Calculated properties

the gas-phase ion-pair formation e⁻ + GaCl2(StBu) → GaCl2⁻ + StBu⁺ (rearranged) + e⁻ was studied in r²SCAN-D4//ωB97X-D3(BJ) (remark: not checked against measurements), where its 0 K thermochemical threshold energy equals 6.54 eV.
the gas-phase dissociative electron attachment e⁻ + AsH(NHMe)2 → AsH(NHMe) + NHMe⁻ was studied in PBE0-D3(BJ)//ωB97X-D3(BJ) (remark: not checked against measurements), where its 0 K thermochemical threshold energy equals 2.20 eV.
the electron-attachment-induced cleavage of vapor-phase GeCl(OH) into neutral Ge(OH) and the atomic chlorine anion was studied in ωB97M-V//ωB97X-D3(BJ) (remark: not checked against measurements), where its 0 K thermochemical threshold energy equals 0.72 eV.
dissociative electron ionisation of an isolated Nb(OH)3 molecule into Nb(OH)2⁺, neutral OH and 2 outgoing electrons was studied in ωB97M-V//ωB97X-D3(BJ) (remark: not checked against measurements; a ground state's spin is unsure), where its 0 K thermochemical threshold energy equals 11.52 eV.
the gas-phase dissociative electron attachment e⁻ + Ru(CO)3(PMe3) → Ru(CO)3⁻ + PMe3 was studied in PBE0-D3(BJ)//ωB97X-D3(BJ) (remark: not checked against measurements), where its 0 K thermochemical threshold energy equals 0.42 eV.
Within B2GP-PLYP-D3(BJ)//ωB97X-D3(BJ), the gas-phase dissociative ionization e⁻ + InMe3(CO) → InMe2(CO)⁺ + CH3 + 2 e⁻ (remark: not checked against measurements) is found to have a 0 K thermochemical threshold energy of 8.22 eV.
e + SbH → Sb+ + H- + e (ion-pair production, gas phase) was studied in r²SCAN-D4//ωB97X-D3(BJ) (remark: not checked against measurements; an atom's spin-orbit lowering may be too small), where its 0 K thermochemical threshold energy equals 10.72 eV.
the gas-phase dissociative electron attachment e⁻ + ZnH(NH2) → ZnH⁻ + NH2 was studied in B2GP-PLYP-D3(BJ)//ωB97X-D3(BJ) (remark: not checked against measurements), where its 0 K thermochemical threshold energy equals 2.88 eV.
the gas-phase ion-pair formation e⁻ + GeCl3(OEt) → GeCl2(OEt)⁺ + Cl⁻ + e⁻ was studied in B2GP-PLYP-D3(BJ)//ωB97X-D3(BJ) (remark: not checked against measurements), where its 0 K thermochemical threshold energy equals 8.21 eV.
the gas-phase dissociative electron attachment e⁻ + MoOCl(OEt) → MoO(OEt)⁻ + Cl was studied in CCSD(T)//ωB97X-D3(BJ) (remark: not checked against measurements; some of this molecule's thresholds have a large triples correction), where its 0 K thermochemical threshold energy equals 3.27 eV.
Within PBE0-D3(BJ)//ωB97X-D3(BJ), the gas-phase dissociative electron attachment e⁻ + 1,4-C6H4F2 → C6H4F⁻ (SMILES Fc1cc[c]cc1) + F (parent molecule: 1,4-difluorobenzene) (remark: not checked against measurements) is found to have a 0 K thermochemical threshold energy of 4.23 eV.
Within B2GP-PLYP-D3(BJ)//ωB97X-D3(BJ), the gas-phase reaction e + NbF5(NH3) → NH3⁺ + NbF5 + 2e (remark: not checked against measurements) is found to have a 0 K thermochemical threshold energy of 11.27 eV.
Within B2GP-PLYP-D3(BJ)//ωB97X-D3(BJ), the gas-phase ion-pair formation e⁻ + SF5 → SF4⁺ + F⁻ + e⁻ (remark: not checked against measurements) is found to have a 0 K thermochemical threshold energy of 9.97 eV.
Within r²SCAN-D4//ωB97X-D3(BJ), dissociative electron attachment to gas-phase AlCl(AsH3) yielding Al(AsH3)⁻ + Cl (remark: not checked against measurements) is found to have a 0 K thermochemical threshold energy of 4.16 eV.
Within B2GP-PLYP-D3(BJ)//ωB97X-D3(BJ), the gas-phase dissociative electron attachment e⁻ + Mg(NMe2)(OH) → Mg(NMe2)⁻ + OH (remark: not checked against measurements) is found to have a 0 K thermochemical threshold energy of 3.55 eV.
dissociative electron ionisation of an isolated MoCl2(CO) molecule into MoCl2⁺, neutral CO and 2 outgoing electrons was studied in ωB97M-V//ωB97X-D3(BJ) (remark: not checked against measurements; a ground state's spin is unsure), where its 0 K thermochemical threshold energy equals 9.67 eV.
the gas-phase dissociative electron attachment e⁻ + NbEtCl4 → NbEtCl3⁻ + Cl was studied in B2GP-PLYP-D3(BJ)//ωB97X-D3(BJ) (remark: not checked against measurements), where its 0 K thermochemical threshold energy equals 1.34 eV.
Within B2GP-PLYP-D3(BJ)//ωB97X-D3(BJ), dissociative electron ionisation of an isolated La(SH)3 molecule into La(SH)2⁺, neutral SH and 2 outgoing electrons (remark: not checked against measurements) is found to have a 0 K thermochemical threshold energy of 9.61 eV.
the electron-induced dipolar dissociation of gaseous SiHF2Br into H⁻ and SiF2Br⁺ was studied in r²SCAN-D4//ωB97X-D3(BJ) (remark: not checked against measurements), where its 0 K thermochemical threshold energy equals 11.69 eV.
Within B2GP-PLYP-D3(BJ)//ωB97X-D3(BJ), the process TaF3Cl2(g) + e⁻ → TaF2Cl2(g) + F⁺(g) + 2e⁻ (remark: not checked against measurements) is found to have a 0 K thermochemical threshold energy of 23.12 eV.
the electron-attachment-induced cleavage of vapor-phase MnBr(CO)2 into neutral Mn(CO)2 and the atomic bromine anion was studied in B2GP-PLYP-D3(BJ)//ωB97X-D3(BJ) (remark: not checked against measurements; spin-contaminated), where its 0 K thermochemical threshold energy equals 0.10 eV.
the gas-phase dissociative ionization e⁻ + LaMeCl2 → LaCl2⁺ + CH3 + 2 e⁻ was studied in ωB97M-V//ωB97X-D3(BJ) (remark: not checked against measurements), where its 0 K thermochemical threshold energy equals 8.72 eV.
the gas-phase dissociative ionization e⁻ + Ru(CO)3(CNMe) → Ru(CO)2(CNMe)⁺ + CO + 2 e⁻ (CNMe: methyl isocyanide) was studied in PBE0-D3(BJ)//ωB97X-D3(BJ) (remark: not checked against measurements), where its 0 K thermochemical threshold energy equals 8.38 eV.
Within B2GP-PLYP-D3(BJ)//ωB97X-D3(BJ), the gas-phase ion-pair formation e⁻ + CuFCl → CuF⁺ + Cl⁻ + e⁻ (remark: not checked against measurements) is found to have a 0 K thermochemical threshold energy of 9.81 eV.